Compound	Space group	Case	Method	Result
hexagonal Y2SnC	P6_3/mmc, No. 194	under uniaxial strain of -1.2% in the [11-20] direction	HSE06	theoretical band gap 0.00 eV
tetragonal CrPt4Ni3	I4/mmm, No. 139	under uniaxial strain of -3.6% in the [001] direction	HISS	electronic density of states near the Fermi level (within about 0.2 eV) 0.262 states/eV per atom; spin polarization ratio near the Fermi energy -43.60 %; maximum spin magnetic moment on a single atom 3.111 μB
CsScH2P2O8	P21/c	+4.5% uniaxial strain along [100]	r2SCAN	theoretical minimum direct band gap 5.402 eV
monoclinic Ba2SrAl2As4	C2/m, No. 12	-	r2SCAN	mh* (harmonic average over directions) 0.592 mₑ